Computed values

We ran DFT (r2SCAN) on charge-compensated La/Si co-doped polar orthorhombic Hf0.5Zr0.5O2 (Pca2_1) with La on 6.25% and Si on 3.12% of cation sites and vacancies on 1.56% of O sites (0 GPa, Zr15Hf14La2SiO63 quasirandom supercell, single configuration) (remark: not checked against measurements) and found that its cell parameter a is 5.290 Å, its lattice constant b is 5.087 Å and its c-axis length is 5.146 Å.

When the surface step CoCl2* + Si* → CoCl* + SiCl* on the (0001) face of cobalt is calculated with RPBE//rev-vdW-DF2 (remark: this method puts whole depositions too far uphill), the reaction energy for separately adsorbed reactants and products is -0.50 eV.